Simulation summary

HISS predicts that a V_O-V_O pair in monoclinic HfO₂ (on the O site with 4 Hf neighbours at a mean 2.20 Å and the O site with 3 Hf neighbours at a mean 2.08 Å, net spin 0 μB at charge +2 and 1 μB at charge +1, in a metastable form at charge +2) (remark: the pair isn't bound at some charges; such values missed their lab check) has an emission width at 0 K (electron capture at charge +2) of 0.45 eV.
HSE06 gives S on Si's site next to S on Si's site in diamond cubic Si (space group Fd-3m) (net spin 0 μB at charge +2 and 1 μB at charge +1) (remark: such values missed their lab check) an emission width at 0 K (electron capture at charge +2) of 0.05 eV and an emission width at 0 K (hole capture at charge +1) of 0.06 eV.
DD-r2SCAN gives a V_C-Ge_Si pair in 4H-SiC (on the hexagonal site of Si and the quasi-cubic site of C, net spin 0 μB at charge 0 and 1 μB at charge -1, in a metastable form at charge -1) (remark: such values missed their lab check) an emission width at 0 K (hole capture at charge -1) of 0.39 eV.
r²SCAN gives the point defect As_O in sapphire (Al₂O₃) (net spin 1 μB at charge +2 and 0 μB at charge +1) (remark: one charge is never the lowest (negative U); such values missed their lab check) an emission width at 0 K (electron capture at charge +2) of 0.69 eV and an emission width at 0 K (hole capture at charge +1) of 0.63 eV.
DD-r2SCAN predicts that a Hᵢ-W_Hf pair in HfZrO₄ (space group Pc) (net spin 1 μB at charge +2 and 2 μB at charge +1, in a metastable form at charge +1) (remark: the pair isn't bound at some charges; the host also self-traps holes; such values missed their lab check) has an emission width at 0 K (hole capture at charge +1) of 0.55 eV.
DD-r2SCAN gives Ge on La's site in hexagonal La2O3 (space group P-3m1) (net spin 1 μB at charge 0 and 0 μB at charge -1, in a metastable form at charge 0) (remark: one charge is never the lowest (negative U); the host also self-traps holes; such values missed their lab check) an emission width at 0 K (hole capture at charge -1) of 0.51 eV.
HISS predicts that a V_N-Ti_Si pair in β-Si₃N₄ (on the N site with 3 Si neighbours at a mean 1.73 Å, net spin 1 μB at charge 0 and 0 μB at charge -1) (remark: a lower electronic state was found; such values missed their lab check) has an emission width at 0 K (electron capture at charge 0) of 0.60 eV and an emission width at 0 K (hole capture at charge -1) of 0.56 eV.
HISS gives a vanadium-on-Mg substitution in B1 MgO (net spin 2 μB at charge +1 and 3 μB at charge 0) (remark: such values missed their lab check) an emission width at 0 K (electron capture at charge +1) of 0.80 eV and an emission width at 0 K (hole capture at charge 0) of 0.78 eV.